Simulation summary

We ran one-shot HSE06 on r2SCAN+rVV10 orbitals and geometries on a free-standing (001) film of 6 cation layers cut from tetragonal (P42/nmc) Hf0.5Zr0.5O2 (indexed on a 3.6 × 3.6 × 5.2 Å cell, Hf and Zr in alternate planes, with 1 × (O added as a peroxide) on each face per 26 Å² cell) (remark: not checked against measurements; the bare film is only metastable; it may have no barrier to the lower form; only metastable) and found that its E_ads per O bound as peroxide (vs. bare film + O2, negative if favorable) is 0.246 eV and its Δ(E_vac − E_VBM) relative to the bare film (bulk VBM, mean of the two faces) is -0.01 eV.